Calculated properties

zinc-blende SiGe (space group F-43m), Nb on Si's site, an ordered alloy, charge 0, spin 1/2, about D2d symmetry, nucleus: Si with 4 Ge at 2.39 to 2.40 Å, 3.97 Å from the atom with the most spin, mean of 8 alike / DD-PBE0 on HSE06 geometries (remark: the isotropic part lacks core polarization) / isotropic hyperfine constant a(²⁹Si) -29.7 MHz / anisotropic part b of the silicon-29 hyperfine interaction (where A∥ = a + 2b) -1.12 MHz
H$_{2}$O$_{2}$/NH$_{3}$ oxidation of the Si-H bond in the SiGe cluster model SiH$_{2}$(GeH$_{3}$)-H, in water, stepwise oxidation by 1 molar preassociated etchant with 3 added explicit waters / PBE0-D3(BJ)/SMD//B3LYP-D4 (remark: this method missed its lab check) / ΔG(separated reactants → reactant complex) at 25 °C 25.3 kJ mol⁻¹ / G(TS1) − G(separated reactants) for Si–O formation at 25 °C 58.7 kJ mol⁻¹ / ΔG(INT) vs. separated reactants (adduct, 25 °C) 54.7 kJ mol⁻¹ / relative free energy ΔG of transition state 2 (H–O formation with rupture of Si–H and O–O) at 25 °C with the separated reactants taken as zero 95.7 kJ mol⁻¹ / Gibbs free energy change from the separated reactants to the product complex at 25 °C -392.3 kJ mol⁻¹
a 5-atom Fe cluster on β-Si3N4(10-10) with 4.5 NH2 and 4.5 NH per nm², lowest form found, unreacted with the surface / rev-vdW-DF2 (remark: the same calculation in r2SCAN+rVV10 missed its lab check; may include a change of the surface itself; an atom lies within the surface; rests on an intact structure that is metastable against reacting with the surface; a cluster changed between flat and heaped in this method; the flat form isn't level) / dissociation energy for loss of one atom as an isolated adatom 2.84 eV
bare α-Al$_{2}$O$_{3}$(0001) slab, etch step CF3I(g) → CF3 (on 1 O) + I (on 1 Al), with the surface's O-Al and O-Al formed (CF3I breaking its C-I bond), 1.37 nm² slab model / rev-vdW-DF2//r2SCAN+rVV10 (remark: not checked against measurements) / E$_{ads}$ of the reactant (negative if bound) -0.58 eV / product energy relative to the separated reactants -1.33 eV
β-Ga2O3 (space group C2/m), Ta on Ga's site, charge +1, spin 1/2, on the Ga site with 6 O at a mean 2.00 Å, about Cs symmetry, nucleus: Ga with 4 O at 1.82 to 1.90 Å, 3.38 Å from the atom with the most spin / r2SCAN on HSE06 geometries (remark: sensitive to the k-mesh; the isotropic part lacks core polarization; in a test radical the isotropic part was over 25% off the all-electron value) / isotropic hyperfine parameter a(⁶⁹Ga) 24.9 MHz / axial hyperfine coupling constant b of ⁶⁹Ga (with A∥ = a + 2b) 0.58 MHz
non-crystalline In-Zn oxide of metal composition In:Zn = 1:2, O atom (bonded to 2 In and 2 Zn; 2.66 Å from the defect) at interstitial H (charge -1; as H on metal; nearest metals Zn at 1.8 Å, In at 2.0 Å, In at 2.1 Å, Zn at 2.9 Å and Zn at 2.9 Å) / r2SCAN (remark: not checked against measurements; a learned potential made the glass; usually not the lowest form at this charge; includes a lasting rearrangement of the glass; without the cell's charged background, about 0.2 eV higher per unit of positive charge; with the core hole its sign may differ) / initial-state oxygen 1s core-electron binding energy minus its mean value in the film without defects -0.19 eV / O 1s BE shift (initial state only, same atom, defective minus pristine) -0.04 eV
F adsorbed on clean Rh(111), coverage 5.4 nm⁻², A = 0.75 nm² per surface cell / r2SCAN+rVV10 (remark: r2SCAN+rVV10's magnetism here may be an artefact) / number of back bonds broken in the simulation cell 0
3C-silicon carbide (space group F$\bar{4}$3m), complex of a substitutional S impurity at the Si site and a Si vacancy, in the lowest-energy configuration along its migration path / r2SCAN (remark: not checked against measurements) / lowest eigenvalue of the elastic dipole tensor in charge state 0 (positive for lattice expansion) -7.3 eV / intermediate principal elastic dipole component, charge 0 (sign convention: positive = expansive) -3.2 eV / elastic dipole tensor, max. principal value (q = 0, > 0 for expansion) 2.6 eV
amorphous In-Ga-Zn oxide (In:Ga:Zn = 1:2:1), Ga atom (bonded to 4 O; 2.46 Å from the defect) at interstitial H (charge +1; as a hydroxyl; nearest metals Ga at 2.5 Å, In at 2.7 Å, In at 3.0 Å, Zn at 3.0 Å and Ga at 3.1 Å) / r2SCAN (remark: such values missed their lab check; a learned potential made the glass) / C_Q (e²qQ/h) of ⁷¹Ga 10.8 MHz / EFG asymmetry parameter η 0.80
the gas-phase ligand exchange IrH2F4 + AlH3 → IrH3F3 + AlH2F / ωB97M-V//ωB97X-D3(BJ) (remark: not checked against measurements; a species has a lower, rearranged form; strong spin-orbit coupling is left out; a species is a high-lying quartet, not what would really form) / heat of reaction ΔH at 298 K -118.1 kJ mol⁻¹ / Gibbs free energy of the products relative to the reactants at 100 °C and 1 bar -126.3 kJ mol⁻¹ / Gibbs free energy of the products relative to the reactants at 200 °C and 1 bar -128.3 kJ mol⁻¹ / Gibbs free energy of the products relative to the reactants at 300 °C and 1 bar -130.1 kJ mol⁻¹ / Gibbs free energy of the products relative to the reactants at 400 °C and 1 bar -131.9 kJ mol⁻¹
gaseous MnCp(CO)2(NCMe)⁺, doublet, cation of: (acetonitrile)dicarbonyl(cyclopentadienyl)manganese / ωB97M-V//ωB97X-D3(BJ) / sextet–doublet electronic energy difference, E(sextet) − E(doublet) 0.48 eV
isolated Au atom adsorbed at the B-type ledge of Hf(0001) (triangular microfacet geometry) / PBEsol (remark: the same calculation in r2SCAN+rVV10 missed its lab check on barriers) / energy barrier for adatom hops across the upper terrace 0.193 eV / ledge diffusion barrier, hopping at the foot of the step 0.303 eV / interlayer hopping barrier E$_{a}$, upper step edge → lower terrace 0.722 eV / Ehrlich–Schwoebel barrier for hopping (step-descent saddle energy minus terrace saddle energy) 0.598 eV / descent saddle-point energy for the exchange mechanism, relative to the upper-edge adsorption site 0.591 eV / Schwoebel barrier for exchange at the step edge (descent saddle less terrace saddle) 0.467 eV